DFT results

With ωB97M-V/SMD//B3LYP-D4, we obtain for the aqueous cleavage of the Si-Ge bond of Si(OSiH3)(GeH3)2-GeH3 (a cluster model of SiGe under its native oxide) by HF2⁻ (3 further explicit waters, etchant at 1 mol/L, associative path) (remark: this method missed its lab check; rough, as its top isn't a saddle; ωB97M-V's barriers for Ge and SiGe are far above those from measured etch rates) a Gibbs free energy of activation ΔG‡ at 25 °C for the greatest climb from the reactants or any previously reached minimum of 55.6 kJ mol⁻¹, a decadic logarithm of the Eyring–Polanyi rate per bond in s⁻¹ at 25 °C with etchant at 1 mol dm⁻³ of 3.1 and a common logarithm of the per-bond second-order rate constant k2 in L mol⁻¹ s⁻¹ (Eyring theory, 25 °C, infinite dilution) of 3.1.

With PBE0-D3(BJ)/SMD//B3LYP-D4, we obtain for the aqueous oxidation of the Si-H bond of Si(AsH2)(SiH3)(OH)-H (a cluster model of silicon with arsenic) by HO2⁻ (with 3 extra water molecules treated explicitly, 1 mol L⁻¹ etchant, oxidation via a multistep mechanism) (remark: this method missed its lab check) a Gibbs free energy of activation ΔG‡ at 25 °C for the greatest climb from the reactants or any previously reached minimum of 64.0 kJ mol⁻¹ and a decadic logarithm of the Eyring–Polanyi rate per bond in s⁻¹ at 25 °C with etchant at 1 mol dm⁻³ of 1.6.

With r²SCAN-D4/SMD//B3LYP-D4, we obtain for the aqueous cleavage of the Si-N bond of Si(NH2)3-N(CH3)SiH3 (a cluster model of SiCN) by water (3 further explicit waters, in pure water, associative path) (remark: this method missed its lab check; probably overstates the barrier, as another protonated group would leave first; ωB97M-V's Si-N barriers are far below those from measured etch rates) a free energy of activation ΔG_act (25 °C, max. rise from reactants or any prior minimum, even off-path) of 94.9 kJ mol⁻¹ and a log10 k (Eyring, per bond, k in s⁻¹, 25 °C, pure water) of -3.8.

Calculations on aqueous Ti–N bond scission via acid hydrolysis with H3O⁺ in a Ti(OH)3-NHTi(OH)3 cluster representing the oxidized surface of titanium nitride (extra explicit H2O: 3, etchant: 1 mol/L, reaction type: hydrolysis) with r²SCAN-D4/SMD//B3LYP-D4 (remark: this method missed its lab check; the metal has fewer neighbors than in many solids, so may react far more easily than its film; the metal may hold too few waters; ωB97M-V's barriers on metals are below measured ones; forms with a further bridge, which can be much lower, were left out) yield a Gibbs free energy of activation ΔG‡ at 25 °C for the greatest climb from the reactants or any previously reached minimum of 30.1 kJ mol⁻¹ and a decadic logarithm of the Eyring–Polanyi rate per bond in s⁻¹ at 25 °C with etchant at 1 mol dm⁻³ of 7.5.

With r²SCAN-D4/SMD//B3LYP-D4, we obtain for the aqueous cleavage of the Si-O bond of Si(OSiH3)2(CH3)-OSiH3 (a cluster model of a low-k organosilicate) by F⁻ with NH4⁺ (3 further explicit waters, etchant at 1 mol/L, its parts already together, an alternative to the lowest path found, associative path) (remark: this method missed its lab check) a Gibbs free energy of activation ΔG‡ at 25 °C for the greatest climb from the reactants or any previously reached minimum of 82.9 kJ mol⁻¹.

Calculations on the aqueous cleavage of the Ti-N bond of Ti(OOH)(OH)2-NHTi(OH)3 (a cluster model of titanium nitride in peroxide) by acid hydrolysis with H3O⁺ (extra explicit H2O: 3, etchant: 1 mol/L, reaction type: hydrolysis) with ωB97M-V/SMD//B3LYP-D4 (remark: this method missed its lab check; the metal has fewer neighbors than in many solids, so may react far more easily than its film; the metal may hold too few waters; ωB97M-V's barriers on metals are below measured ones; forms with a further bridge, which can be much lower, were left out) yield a Gibbs free energy of activation ΔG‡ at 25 °C for the greatest climb from the reactants or any previously reached minimum of 37.9 kJ mol⁻¹ and a decadic logarithm of the Eyring–Polanyi rate per bond in s⁻¹ at 25 °C with etchant at 1 mol dm⁻³ of 6.2.

With LC-ωPBE-D3(BJ)/SMD//B3LYP-D4, we obtain for Si–H bond cleavage in Si(OH)3-H by F⁻ in aqueous solution (explicit solvation by 3 further H2O, 1 mol dm⁻³ etchant, by an associative mechanism) (remark: this method missed its lab check) a Gibbs free energy of activation ΔG‡ at 25 °C for the greatest climb from the reactants or any previously reached minimum of 83.2 kJ mol⁻¹ and a decadic logarithm of the Eyring–Polanyi rate per bond in s⁻¹ at 25 °C with etchant at 1 mol dm⁻³ of -1.8.

With r²SCAN-D4/SMD//B3LYP-D4, we obtain for H2F3⁻ attack on a Si(OSiH3)F2-OSiH3 cluster representing SiO2 with Si–O bond rupture in aqueous medium (explicit solvation by 3 further H2O, 1 mol dm⁻³ etchant, by an associative mechanism) (remark: this method missed its lab check) a Gibbs free energy of activation ΔG‡ at 25 °C for the greatest climb from the reactants or any previously reached minimum of 25.3 kJ mol⁻¹ and a decadic logarithm of the Eyring–Polanyi rate per bond in s⁻¹ at 25 °C with etchant at 1 mol dm⁻³ of 8.4.

Calculations on the aqueous cleavage of the In-O bond of [In(OH)3-OSi(OH)3]⁻ (a cluster model of a silicate of In) by H2O2 (keeping its O-O bond) (3 additional explicit water molecules, 1 M etchant, pathway in which the metal first binds the incoming group) with ωB97M-V/SMD//B3LYP-D4 (remark: this method missed its lab check; the metal has fewer neighbors than in many solids, so may react far more easily than its film; the metal may hold too few waters; ωB97M-V's barriers on metals are below measured ones; forms with a further bridge, which can be much lower, were left out) yield a Gibbs free energy of activation ΔG‡ at 25 °C for the greatest climb from the reactants or any previously reached minimum of 38.5 kJ mol⁻¹ and a decadic logarithm of the Eyring–Polanyi rate per bond in s⁻¹ at 25 °C with etchant at 1 mol dm⁻³ of 6.0.

With ωB97M-V/SMD//B3LYP-D4, we obtain for aqueous-phase Si–C scission by HF in the Si(OH)3-CH2SiH3 cluster model of SiC or SiCO (4 additional explicit waters, etchant concentration 1 mol/L, associative mechanism, alternative to the lowest-energy path located) (remark: this method missed its lab check) a Gibbs free energy of activation ΔG‡ at 25 °C for the greatest climb from the reactants or any previously reached minimum of 166.7 kJ mol⁻¹.

Calculations on the aqueous cleavage of the Si-Si bond of Si(OH)-Si across the dimer of a nine-atom cage cut from Si(100) and capped with H (a cluster model of silicon) by HF (3 further explicit waters, etchant at 1 mol/L, associative path) with LC-ωPBE-D3(BJ)/SMD//B3LYP-D4 (remark: this method missed its lab check) yield a Gibbs free energy of activation ΔG‡ at 25 °C for the greatest climb from the reactants or any previously reached minimum of 77.4 kJ mol⁻¹ and a decadic logarithm of the Eyring–Polanyi rate per bond in s⁻¹ at 25 °C with etchant at 1 mol dm⁻³ of -0.8.

With LC-ωPBE-D3(BJ)/SMD//B3LYP-D4, we obtain for the aqueous cleavage of the Si-Ge bond of Si(GeH3)3-GeH3 (a cluster model of SiGe) by water (3 further explicit waters, in pure water, direct path with no adduct) (remark: this method missed its lab check; rough, as its top isn't a saddle; ωB97M-V's barriers for Ge and SiGe are far above those from measured etch rates) a Gibbs free energy of activation ΔG‡ at 25 °C for the greatest climb from the reactants or any previously reached minimum of 155.2 kJ mol⁻¹ and a log10 k (Eyring, per bond, k in s⁻¹, 25 °C, pure water) of -14.4.